Simulation summary

| Compound | System | Functional | Remark | Mean separation of the defect's aluminum atom from 3 neighbouring oxygen atoms [Å] |
|---|---|---|---|---|
| bixbyite scandium sesquioxide | Al_Sc–V_O complex, charge +2, C1 symmetry | RPBE at r2SCAN's lattice | the structure may be metastable in r2SCAN | 1.877 |